DFT results

According to r2SCAN+rVV10, glassy 38.9In$_{2}$O$_{3}$-34.7SiO$_{2}$-15.3SnO$_{2}$-11.1ZnO (mol%) (remark: a learned potential made the glass) has a Cahill-Pohl minimum thermal conductivity at room temperature of 0.91 W/m·K, a glass-limit thermal conductivity from Cahill's formula for T ≫ Θ$_{D}$ of 1.0 W/m·K, a longitudinal speed of sound of 5.05 km/s and a v$_{T}$ of 2.52 km/s.
According to r2SCAN+rVV10, amorphous Sn44Zn30Si14In12 oxide (remark: a learned potential made the glass) has a Cahill-Pohl minimum thermal conductivity at room temperature of 0.94 W/m·K, a glass-limit thermal conductivity from Cahill's formula for T ≫ Θ$_{D}$ of 1.1 W/m·K, a longitudinal speed of sound of 5.12 km/s and a v$_{T}$ of 2.59 km/s.
According to DFT (r2SCAN), melt-quenched amorphous Fe$_{67}$Co$_{18}$Nb$_{8}$B$_{7}$ (remark: a learned potential made the glass; some cells are partly ordered; this method failed its lab check) has a lattice thermal conductivity at room temperature of 0.93 W/m·K.
According to r2SCAN+rVV10, glassy 87SiO$_{2}$-13SrO (mol%) (remark: a learned potential made the glass) has a mass density of 2.601 g/cm3, a modulus of elasticity of 64.370 GPa, a mean coordination of the cations of 4.298, a bond length averaged over all bonds of 1.812 Å and a ΔE$_{f}$ of -3.018 eV/atom.